Computed values

Calculations on a gallium substitutional on aluminum (GaAl) (next to 4 Rh and 4 Ru) in Al3CoRhRu (space group P4mm, no. 99) (1 out of 12) with DFT (r2SCAN) yield a substitutional energy of 0.83 eV.
Calculations on Ag2SiTe3(010) surface (space group P2_1/c, no. 14) (film thickness 3.6 Å) with WC (remark: doubtful: it includes the strain energy of another functional's geometry) yield a surface formation energy of 0.29 J/m^2.
With DFT (r2SCAN), we obtain for a neutral vacant iridium site (VIr) in IrLaCaSr2 (space group P4/mmm, no. 123) (pure-element reservoirs, 30-atom supercell) a ΔE_f of 1.16 eV.
Calculations on Pd4Ge4SeS3 (space group P1) with DFT (r2SCAN) yield a mean interatomic distance between selenium and its 4 nearest neighbouring atoms of 2.506 angstrom.
Calculations on a neutral vacant scandium site (VSc) in ScYAsSe (space group R3m, no. 160) (28 atoms/cell) with DFT (PBEsol) yield an electronic density of states near the Fermi level (within about 0.4 eV) of 0.423 states/eV per atom.
With HSE06+D3, we obtain for a sheet of Hf2PtSe4Te2 (space group Cm) (2 layers) a computed minimum direct band gap of 0.833 eV.
Calculations on a lead substitutional on aluminum (PbAl) (site 1 of 3) in Al3Ga3As5Sb (space group Pm, no. 6) (1 out of 12) with DFT (PBEsol) yield a computed E_LUMO − E_HOMO of 0.000 eV.
With DFT-LDA, we obtain for AuNiPd2 (space group P4/mmm, no. 123) an electronic density of states near the Fermi level (within about 0.4 eV) of 1.250 states/eV per atom and a largest atomic spin magnetic moment of 0.759 μB.
With DFT (PBEsol), we obtain for a thin (110)-oriented layer of SnCa3Se4 (parent-cubic {100} orientation, thickness of about 12 Å, with replacement of the outermost calcium by cadmium) an average nearest-neighbour interatomic distance of 2.782 angstrom, a thickness between the outermost atoms of 8.961 angstrom and a shortest interatomic distance between a substituted site and the remainder of the film of 2.719 angstrom.
Calculations on a thin (001)-oriented layer of CoTi2 (parent-cubic {100} orientation, thickness of about 10 Å, with replacement of the outermost titanium by vanadium) with WC (remark: doubtful) yield an E_vac − E_F of 4.34 eV.
With DFT (PBEsol), we obtain for a copper substitutional on silicon (CuSi) in Fe5Si3 (space group P6_3/mcm, no. 193) (1 out of 12) a substitutional energy of 2.42 eV.
With hybrid DFT (HSE06), we obtain for neutral interstitial lanthanum (La_i) in Ir4La3P4 (space group Immm, no. 71) (33 atoms/cell) an electronic density of states near the Fermi level (within about 0.4 eV) of 0.292 states/eV per atom.
Calculations on Ba2NiF6 (space group P-3m1) with DFT (PBEsol) yield an elastic stiffness coefficient c44 of 34.61 GPa, a largest atomic spin magnetic moment of 1.658 μB, a Poisson's ratio (Hill) of 0.310, a longitudinal acoustic velocity (polycrystalline average) of 4.615 km/s, an aggregate shear-wave velocity V_S of 2.420 km/s and a Debye temperature (elastic) of 334.4 K. Measurements on Ba2NiF6 (tetragonal, I4/mmm) find an ordered moment of 1.9 μB (for Ni, 4.2 K).
With PET-OMat-S (machine-learned potential), we obtain for Al2GeS (space group I-42d, no. 122) a lowest zone-centre optic mode frequency (negative when imaginary) of 92.47 cm-1.
Calculations on a neutral Se vacancy (site 3 of 6) in TiHfTaSe6 (space group P3m1) (36-atom cell) with rVV10 yield an electronic density of states near the Fermi level (within about 0.4 eV) of 0.541 states/eV per atom.
With SCAN+rVV10, we obtain for VTl2Cl3F3 (space group Fmm2, no. 42) a largest atomic spin magnetic moment of 0.963 μB.
With optB86b-vdW, we obtain for an oxygen substitutional on sulfur (OS) in 2H-TaS2 (space group P6_3/mmc, no. 194) (1 out of 16) (remark: doubtful: the cells may differ in a second way, such as a distortion that only some of them made, so their differences needn't come from the stated change) an electronic density of states near the Fermi level (within about 0.4 eV) of 0.612 states/eV per atom.
Calculations on RhScAs (space group P31m, no. 157) with mBEEF yield an electronic density of states near the Fermi level (within about 0.4 eV) of 0.589 states/eV per atom.
With DFT (r2SCAN), we obtain for Co2Fe5(0001) surface (space group R-3m, no. 166) (film thickness 11.3 Å) (remark: doubtful: it includes the strain energy of another functional's geometry) a surface formation energy of 3.15 J/m^2.
Calculations on the (110) surface of L10 CoNi (space group P4/mmm) (10.3 Å film) with MEAM (force field) yield a surface formation energy of 1.97 J/m^2.
With DFT (PBEsol), we obtain for Al2Rh3Mo (space group P4/mmm, no. 123) (remark: without LO-TO splitting) a highest Γ-point phonon frequency of 387 cm-1.
Calculations on NiPdLaGe2(100) surface (space group P4/nmm, no. 129) (film thickness 8.4 Å) with DFT (PBEsol) yield a surface formation energy of 1.34 J/m^2.
With r2SCAN+SOC, we obtain for Ti substituting for V in V3Ni (space group Pm-3n) (1 in 24) (remark: doubtful: it includes the strain energy of another functional's geometry) a substitutional energy of -0.10 eV.
With PET-OMAD-S (machine-learned potential), we obtain for a neutral Hf interstitial in Hf2Zr2TaSe10 (space group P-3m1) (45-atom cell, from the pure elements) (remark: doubtful: it includes the strain energy of another functional's geometry) a ΔE_f of -1.12 eV.
With hybrid DFT (HSE06), we obtain for Hg2CdSeTe2(100) surface (space group Cmc2_1, no. 36) (film thickness 13.5 Å) (remark: doubtful: it includes the strain energy of another functional's geometry) a surface formation energy of 0.10 J/m^2.
Calculations on In4Ga2As5Sb (space group P2) with DFT (r2SCAN) yield an a-axis length of 6.032 angstrom, a b-axis length of 6.032 angstrom and a cell length c of 9.567 angstrom.
With DFT (r2SCAN), we obtain for IrMn2N (space group P-6m2, no. 187) a V/N of 10.0 Å3/atom.
With DFT-LDA, we obtain for a free-standing 2D crystal of CdPbI4 (space group C2/m, no. 12) (1 ML) a CBM depth below vacuum of 4.19 eV.
With hybrid DFT (HSE06), we obtain for a titanium substitutional on zirconium (TiZr) in Ta2ZrSi2 (space group P4/mbm, no. 127) (1 out of 6) an electronic density of states near the Fermi level (within about 0.4 eV) of 0.227 states/eV per atom.
With DFT (r2SCAN), we obtain for VNaF4(001) surface (space group P2_1/c, no. 14) (film thickness 11.0 Å) a surface formation energy of 0.56 J/m^2.
Calculations on Ti3MnRh2 (space group P4/mmm) with DFT (r2SCAN) yield an electronic density of states near the Fermi level (within about 0.4 eV) of 0.701 states/eV per atom.
Calculations on Mg substituting for Pd in TaPd (space group P4/nmm) (1 in 16) with DFT (r2SCAN) yield an a-axis length of 3.290 angstrom, a cell length c of 6.092 angstrom, an average distance from the dopant site to its 14 nearest neighbors of 2.955 angstrom and a change in average atomic volume of 0.555 %.